Simulation summary

Calculations on the (100) surface of ZrVNi4 in No. 12 (15.5 Å slab) with PBEsol yield a mean distance to the nearest neighbour of 2.459 Å, a distance between the film's outermost nuclei of 14.06 Å and a shortest distance between two atoms of 2.404 Å. Calculations on the (11-20) surface of GaAl3PAs3 in No. 160 (6.0 Å slab) with PET-MAD-S 1.6 (machine-learned potential) yield a surface energy of 0.87 J/m². Calculations on a sheet of HfPt2S6 in C2/m (1 layer) with PET-MAD-S 1.6+D3(BJ) (machine-learned potential) yield a cleavage energy of 0.42 J/m². With HSE03, we obtain for FeCoSi2 in No. 4 a magnetic moment of 0.25 μB per atom.